First-principles data

an O vacancy with added N near the interface of amorphous HfO2 on amorphous InGa3Zn2O8, 0.1 Å into the amorphous HfO2 from interface 2 / HSE06 hybrid DFT (remark: one site in one model; the passivant doesn't stay bonded at the defect; its depth differs with its charge) / net spin moment (charge state +5): 0.00 μB / length of the N atom's shortest bond, to O (charge state +5): 1.217 Å / intrinsic atomic orbital (IAO) charge of the N atom (charge state +5): 0.29 e
V_O+F near the SiO2/4H-SiC polar-face interfaces, 3.1 Å into the amorphous SiO2 from interface 1, the Si face, (0001), of 4H-SiC against SiO2 / HSE06 hybrid DFT (remark: one site in one model) / net spin moment (charge state 0): 1 μB / length of the F atom's shortest bond, to Si (charge state 0): 1.571 Å / intrinsic atomic orbital (IAO) charge of the F atom (charge state 0): -0.54 e / largest Hirshfeld spin of one atom, on Si (charge state 0): 0.65 μB
interstitial H near the interface of SiO2 on Si0.5Ge0.5(001) strained to Si, 4.0 Å into the Si0.5Ge0.5 from interface 2, bonded to 2 Si at charge +1, bonded to 1 Si at charge -1 / HSE06 hybrid DFT (remark: one site in one model; its depth differs with its charge) / net spin moment (charge state +1): 0.00 μB / length of the H atom's shortest bond, to Si (charge state +1): 1.582 Å / intrinsic atomic orbital (IAO) charge of the H atom (charge state +1): -0.19 e
interstitial Ge atom close to the interface of HfO2/SiO2 with Si0.75Ge0.25(001) pseudomorphically strained to Si, 0.3 Å into the Si0.75Ge0.25 from interface 4, the lower (001) face of Si0.75Ge0.25 against SiO2, bonded to 3 Ge + 2 Si at charge +2, bonded to 1 Ge + 1 H + 1 Si at charge -1 / HSE06 hybrid DFT (remark: one site in one model) / net spin moment (charge state +2): 0.00 μB / length of the Ge atom's shortest bond, to Si (charge state +2): 2.636 Å / intrinsic atomic orbital (IAO) charge of the Ge atom (charge state +2): 0.40 e
O vacancy with added H near the interface of monoclinic HfO2(001) on amorphous SiO2, 2.5 Å into the monoclinic HfO2 from interface 1 / HSE06 hybrid DFT (remark: one site in one model; the passivant doesn't stay bonded at the defect; its depth differs with its charge) / net spin moment (charge state +2): 1 μB / length of the H atom's shortest bond, to O (charge state +2): 0.965 Å / intrinsic atomic orbital (IAO) charge of the H atom (charge state +2): 0.41 e / largest Hirshfeld spin of one atom, on Hf (charge state +2): 0.31 μB
indium vacancy near the interface between Al2O3 and As-terminated In0.5Ga0.5As(001), 5.4 Å into the In0.5Ga0.5As from interface 2, the lower As-terminated (001) face of In0.5Ga0.5As against Al2O3, at a site bonded to 4 As / HSE06 hybrid DFT (remark: one site in one model) / net spin moment (charge state -2): 1 μB / shortest distance across the vacancy, As-As (charge state -2): 3.55 Å / largest Hirshfeld spin of one atom, on As (charge state -2): 0.52 μB
extra hydrogen atom in an interstitial position near the (001) Si/SiO2 boundary (atomistic model 2), 7.0 Å into the Si from interface 2, bonded to 2 Si at charge +1, bonded to 1 Si at charge -1 / HSE06 hybrid DFT (remark: one site in one model; its depth differs with its charge) / net spin moment (charge state -1): 0.00 μB / length of the H atom's shortest bond, to Si (charge state -1): 1.700 Å / intrinsic atomic orbital (IAO) charge of the H atom (charge state -1): -0.24 e
SiO2/Si0.75Ge0.25(001) strained to Si, Si dangling bond (backed by two Si and one Ge, a model of the Pb1 centre) with added NH2 near the interface, 1.0 Å into the Si0.75Ge0.25 from interface 1 / HSE06 hybrid DFT (remark: one site in one model; the passivant also bonds to other atoms; its depth differs with its charge) / net spin moment (charge state 0): 0.00 μB
O on N's site with added H near the interface of Si3N4 on the polar faces of GaN, 1.4 Å into the GaN from interface 1, the Ga face, (0001), of GaN against Si3N4 / HSE06 hybrid DFT (remark: one site in one model; its depth differs with its charge) / net spin moment (charge state +2): 0.00 μB
H-decorated V_O near the interface between amorphous Al2O3 and the (-201) face of β-Ga2O3, 3.1 Å into the amorphous Al2O3 from interface 1 / HSE06 hybrid DFT (remark: one site in one model; the passivant doesn't stay bonded at the defect) / net spin moment (charge state +2): 1 μB / length of the H atom's shortest bond, to O (charge state +2): 0.982 Å / intrinsic atomic orbital (IAO) charge of the H atom (charge state +2): 0.38 e / largest Hirshfeld spin of one atom, on Al (charge state +2): 0.33 μB
F on S's site in free-standing monolayer PdS2 (pentagonal) / HSE06 hybrid DFT (remark: such sites, shapes and spins missed their lab check) / net spin moment (charge +1): 0.0 μB / distance from the F atom to its nearest neighbour, S (charge +1): 1.76 Å / Bader charge of the F atom (charge +1): -0.65 e / net spin moment (charge 0): 1 μB / distance from the F atom to its nearest neighbour, Pd (charge 0): 2.09 Å / Bader charge of the F atom (charge 0): -0.68 e
germanium vacancy (V_Ge) in the vicinity of the Ge(001)-Al2O3 interface, 3.3 Å into the Ge from interface 1, the upper (001) face of Ge against Al2O3, at a site bonded to 4 Ge / HSE06 hybrid DFT (remark: one site in one model; its rebonding leaves an atom further out short of a bond) / net spin moment (charge state +1): 1 μB / shortest distance across the vacancy, Ge-Ge (charge state +1): 3.25 Å / largest Hirshfeld spin of one atom, on Ge (charge state +1): 0.41 μB
hydrogen interstitial near the heterointerface of an amorphous La2O3 film on amorphous SiO2, 5.5 Å into the amorphous La2O3 from interface 1, bonded to 1 La + 1 O at charge +2, bonded to 4 La at charge -1 / HSE06 hybrid DFT (remark: one site in one model; its depth differs with its charge) / net spin moment (charge state -1): 0.00 μB / length of the H atom's shortest bond, to La (charge state -1): 2.425 Å / intrinsic atomic orbital (IAO) charge of the H atom (charge state -1): -0.29 e
oxygen interstitial near the heterointerface of an amorphous HfO2 film on amorphous In3GaZn2O8, 4.3 Å into the amorphous In3GaZn2O8 from interface 2, bonded to 1 In + 2 O at charge +2, bonded to 3 In + 1 Zn at charge -2 / HSE06 hybrid DFT (remark: one site in one model; its depth differs with its charge) / net spin moment (charge state +2): 0.00 μB / length of the O atom's shortest bond, to O (charge state +2): 1.411 Å / intrinsic atomic orbital (IAO) charge of the O atom (charge state +2): -0.01 e
one Br atom on free-standing monolayer h-BN with a single B vacancy whose 3 rim atoms are replaced by O, where it lands / RPBE-D3(0) on r2SCAN+rVV10 geometries / net spin moment: 1 μB
V_O + 2F defect close to the HfO2/GaN(0001) interface, 0.8 Å into the amorphous HfO2 from interface 1, the Ga face, (0001), of GaN against HfO2 / HSE06 hybrid DFT (remark: one site in one model) / net spin moment (charge state 0): 0.00 μB